Calculated properties

crystal & space group & case & observed & functional & remark & result \\
\hline
hexagonal La2AuZnSi2 & P-6m2, No. 187 & substitutional K impurity at the La site, 1 out of 8 & - & DFT-PBEsol & - & energy of substitution 2.33 eV \\
trigonal TiSiC2(11-20) surface & P3m1, No. 156 & slab thickness = 8.1 Å & - & DFT-PBEsol & - & E_vac − E_VBM 4.38 eV \\
orthorhombic SZO & Pnma, No. 62 & substitutional Mo impurity at the Zr site, 12.5% Mo doping & - & DFT-PBEsol & - & total spin magnetic moment of the cell 2 μ_B \\
hexagonal Hf4AuC2P(11-20) surface & P-6m2, No. 187 & slab thickness = 8.3 Å & - & hybrid DFT (HSE06) & - & E_vac − EF 3.76 eV \\
tetragonal RuIrCu & P4/nmm, No. 129 & - & - & MACE-MPA-0 (machine-learned potential) & - & atomic volume 13.5 Å^3/atom \\
rhombohedral Sc4AgCu2Zn & R-3m, No. 166 & neutral Ag vacancy, 32-atom supercell & - & r²SCAN+SOC & - & near-Fermi-level density of states (DOS, window half-width ≈ 0.4 eV) 0.781 states/eV per atom \\
rhombohedral Fe6Co(0001) surface & R-3m, No. 166 & slab thickness = 5.7 Å & - & DFT (r2SCAN) & - & theoretical bandgap 0.00 eV \\
FePtNi & - & (100) slab, ~8 Å thick, indexed on the ordered crystal's axes, outermost Fe replaced by Pd & - & DFT-PBEsol & - & E_vac − EF 5.32 eV \\
tin & - & (110) slab, t ≈ 8 Å, outermost Sn atoms replaced with Bi & - & DFT-PBEsol & - & average distance from each atom to its closest neighbor 3.029 Å; separation of the outermost nuclei along the surface normal 7.465 Å; distance from a substituent to the closest unsubstituted atom of the slab 3.034 Å \\
hexagonal Nb2CN & P-6m2, No. 187 & substitutional As impurity at the N site (site 2 of 2), 1 out of 12 & - & r²SCAN+D3(BJ)-ATM & - & energy of substitution 4.45 eV \\
Sc8N5 & R-3m & neutral Sc interstitial, 52-atom cell, Sc-rich & - & DFT-PBEsol & - & formation energy E_f 4.67 eV \\
tetragonal Ni6SnTe2(100) surface & I4mm, No. 107 & slab thickness = 7.5 Å & - & DFT-PBEsol & - & γ_surf 1.30 J/m^2 \\
orthorhombic ordered InTe0.5S0.5 & Ima2, No. 46 & - & - & PET-MAD-S 1.6 (machine-learned potential) & - & formation enthalpy -0.47 eV atom⁻¹ \\
orthorhombic YMn2PN & Cmcm, No. 63 & substitutional La impurity at the Y site, 1 out of 6 & - & DFT-PBEsol & doubtful & near-Fermi-level density of states (DOS, window half-width ≈ 0.4 eV) 0.763 states/eV per atom \\
tetragonal PtCu2(001) surface & I41/amd, No. 141 & slab thickness = 11.1 Å & - & DFT-PBEsol & - & γ_surf 2.04 J/m^2 \\
tetragonal ordered Ba0.5Ca0.5Au(110) surface & P4/mmm, No. 123 & slab thickness = 10.6 Å & - & hybrid DFT (HSE06) & doubtful & near-Fermi-level density of states (DOS, window half-width ≈ 0.2 eV) 0.552 states/eV per atom \\
monoclinic zinc sulphide & Cm, No. 8 & substitutional Si impurity at the S site (site 4 of 5), 1 out of 20 & undoped ZnS (β (cubic)): band gap = 3.6 eV (direct) & hybrid DFT (HSE06) & doubtful & theoretical widest band gap in the vicinity of the Fermi level 1.320 eV; total spin magnetic moment of the cell 0.500 μ_B; maximum site-projected spin moment 0.143 μ_B \\
half-Heusler HfPtPb(110) surface & F-43m, No. 216 & slab thickness = 9.1 Å & - & PET-MAD-S 1.6 (machine-learned potential) & - & γ_surf 1.55 J/m^2 \\
Ni3GeSi2 & P21/m & neutral Ge-on-Ni antisite (next to 1 Ge, 4 Ni and 5 Si), 24-atom cell, from the pure elements & - & hybrid DFT (HSE06) & doubtful: it includes the strain energy of another functional's geometry & formation energy E_f 4.04 eV \\
fluorite-type PtSn2 & - & substitutional Be impurity at the Pt site, 1 out of 8 & - & DFT (r2SCAN) & - & near-Fermi-level density of states (DOS, window half-width ≈ 0.4 eV) 0.332 states/eV per atom \\
trigonal Fe6Co5Ni & P-3m1, No. 164 & - & - & SevenNet-l3i5 (machine-learned potential) & - & elastic constant C44 50.32 GPa; isotropic Poisson ratio (VRH) 0.372; longitudinal wave velocity of the polycrystalline aggregate 6.598 km s⁻¹; S-wave velocity of the polycrystalline material 2.977 km s⁻¹; Debye characteristic temperature from elastic data 442.7 K \\
LaPd2F8 & C2/m & Rh substituting for Pd, 1 in 6 & - & DFT (r2SCAN) & doubtful: the cells may be in different spin or electronic states, so their differences needn't come from the stated change & near-Fermi-level density of states (DOS, window half-width ≈ 0.4 eV) 0.108 states/eV per atom \\
trigonal MnPbTeO6(11-20) surface & P312, No. 149 & slab thickness = 7.7 Å & - & HLE16 & not the ground state & E_vac − E_VBM 8.14 eV \\
Ru4Ir & R-3m & - & - & DFT (r2SCAN) & - & formation enthalpy 0.06 eV atom⁻¹ \\